Computed values

compound & symmetry & theory & result \\
\hline
orthorhombic B$_{4}$NbTa$_{2}$W & Amm2 & r2SCAN & states at Fermi level with spin-orbit coupling 0.28 per eV per atom; cohesive energy with spin-orbit coupling 7.48 eV/atom \\
hexagonal Hf$_{4}$InN$_{2}$Sn & P$\bar{6}$m2 & r2SCAN & states at Fermi level with spin-orbit coupling 0.37 per eV per atom \\
cubic AgPtRhSn & F$\bar{4}$3m & r2SCAN & states at Fermi level with spin-orbit coupling 0.65 per eV per atom \\
La2Au4InSn3 & P-4m2 & r2SCAN & states at Fermi level with spin-orbit coupling 0.35 per eV per atom \\
tetragonal Ca$_{2}$Ga$_{4}$IrPt$_{3}$ & P$\bar{4}$m2 & r2SCAN & states at Fermi level with spin-orbit coupling 0.35 per eV per atom \\
tetragonal Fe$_{3}$HfTa$_{2}$ & P4/mmm & r2SCAN & states at Fermi level with spin-orbit coupling 0.56 per eV per atom; cohesive energy with spin-orbit coupling 5.90 eV/atom \\
tetragonal Au$_{4}$Ge$_{3}$SiSr$_{2}$ & P$\bar{4}$m2 & r2SCAN & states at Fermi level with spin-orbit coupling 0.36 per eV per atom \\
tetragonal Au$_{8}$CaZn$_{4}$ & I4/mmm & r2SCAN & states at Fermi level with spin-orbit coupling 0.29 per eV per atom \\
orthorhombic Mo$_{3}$TaTi$_{2}$ & Cmmm & r2SCAN & states at Fermi level with spin-orbit coupling 1.52 per eV per atom \\
tetragonal Ba$_{2}$NPtSb & P4/mmm & r2SCAN+rVV10 & states at Fermi level with spin-orbit coupling 0.26 per eV per atom \\
tetragonal BiGa$_{2}$Rh$_{5}$Y$_{2}$ & P4/mbm & r2SCAN & states at Fermi level with spin-orbit coupling 0.25 per eV per atom \\
monoclinic SrRhPdBi$_{2}$ & P2$_{1}$/m & r2SCAN+rVV10 & states at Fermi level with spin-orbit coupling 0.57 per eV per atom \\
Pd8AsTe2 & C2/m & r2SCAN & states at Fermi level with spin-orbit coupling 0.38 per eV per atom \\
Sr2BiS4 & Pbam & r2SCAN+rVV10 & states at Fermi level with spin-orbit coupling 0.53 per eV per atom \\
Na4Np3ZrS8 & R-3m & r2SCAN & states at Fermi level with spin-orbit coupling 0.17 per eV per atom \\
hexagonal LaPtTl & P$\bar{6}$2m & r2SCAN & states at Fermi level with spin-orbit coupling 0.62 per eV per atom \\
tetragonal AmSi$_{2}$ & I4$_{1}$/amd & r2SCAN & states at Fermi level with spin-orbit coupling 0.26 per eV per atom \\
La3PtNTe & P21/m & r2SCAN+rVV10 & states at Fermi level with spin-orbit coupling 0.27 per eV per atom \\
orthorhombic PtSi$_{2}$Sr & Cmcm & r2SCAN & states at Fermi level with spin-orbit coupling 0.39 per eV per atom \\
Hf6C & P-31m & r2SCAN & states at Fermi level with spin-orbit coupling 0.52 per eV per atom; cohesive energy with spin-orbit coupling 6.53 eV/atom \\
monoclinic Ga$_{3}$Ir$_{2}$Y$_{2}$ & C2/m & r2SCAN & states at Fermi level with spin-orbit coupling 0.44 per eV per atom \\
monoclinic Au$_{2}$Ba$_{5}$O$_{2}$ & C2/m & r2SCAN+rVV10 & states at Fermi level with spin-orbit coupling 0.46 per eV per atom \\
Nb2SiTe4 & P2/m & r2SCAN+rVV10 & states at Fermi level with spin-orbit coupling 0.24 per eV per atom \\
monoclinic CoInS$_{3}$Ta & P2$_{1}$/m & r2SCAN & states at Fermi level with spin-orbit coupling 0.20 per eV per atom \\